Computed values

1. HfMoO4 (space group P2/c): r²SCAN (remark: without LO-TO splitting) highest-frequency Γ mode without LO–TO splitting 783 cm-1
2. Mg2Ti3O8 (space group P63mc): r2SCANh (remark: without LO-TO splitting) highest-frequency Γ mode without LO–TO splitting 749 cm-1
3. magnesium orthotellurate (space group R-3): r2SCANh (remark: without LO-TO splitting) highest-frequency Γ mode without LO–TO splitting 798 cm-1
4. BaCo2(PO4)2·H2O (space group C2): r2SCAN+U (remark: without LO-TO splitting) highest-frequency Γ mode without LO–TO splitting 3671 cm-1
5. SrDy2O4 (space group Pnma): r2SCAN0 (remark: without LO-TO splitting) highest-frequency Γ mode without LO–TO splitting 638 cm-1
6. AcAlO3 (space group Pm-3m): r²SCAN (remark: without LO-TO splitting) highest-frequency Γ mode without LO–TO splitting 591 cm-1
7. gallium antimonate (space group Cmmm): r2SCANh (remark: without LO-TO splitting) highest-frequency Γ mode without LO–TO splitting 815 cm-1
8. ZnBe2Te3 (space group Cc): HSEsol (remark: without LO-TO splitting) highest-frequency Γ mode without LO–TO splitting 493 cm-1